DFT (r2SCAN) predicts that a (1 1 0)-oriented PtCoSi surface (space group No. 216) (5.8 Å thick film) (remark: doubtful) has a workfunction of 4.7 eV.

rVV10 predicts that P substituting for Se (site 2 of 3) in Ga8TeSe3S4 (space group P1) (1 in 6) has a ΔE_sub of 1.3 eV.